Computed values

When 4H-SiC (+4.5% equibiaxial strain in (0001), other strain components zero) is calculated with HSE06@PBE, the calculated band gap is 2.8 eV. In experiments on unstrained SiC (4H, P63mc), the band gap is 3.28 eV (300 K).